Simulation summary

PBEsol ΔSCF on r2SCAN+rVV10 geometries gives a C atom (in C7H11HfO2; bonded to 3 H and C) of the adsorbed product of the step O-Hf(MeCp)2(OMe)* + H2O → O-Hf(MeCp)(OH)(OMe)* + MeCpH (earlier: Hf(MeCp)2Me(OMe) binds at O-H and loses Me as CH4) on α-cristobalite SiO2(101) slab with single (Q3) silanols at a coverage of 4.9 nm⁻² (adsorbate coverage of 0.61 per nm²) (remark: not checked against measurements; the product may have lower forms) a core-level C 1s binding-energy shift (relative to C bonded to 3 H and C in gaseous Hf(MeCp)2Me(OMe)) of 0.10 eV.
PBE0-D3(BJ) on r2SCAN+rVV10 geometries predicts that the reaction Si-O + CH3OH → Si-OCH3 + H-O of one molecule with one Si-O bond in glassy Zn2SiO4 (one typical bond, r(Si–O) = 1.65 Å, CN(attacked Si) = 4 O, CN(leaving O) = 1 Si + 2 Zn, θ at O = 90°, 161° relative to the bond) (remark: a learned potential made the glass) has a computed gamma-point energy gap of the simulation cell before exposure to the molecule of 4.84 eV and a computed supercell band gap at Γ with the unreacted molecule nearby of 4.98 eV.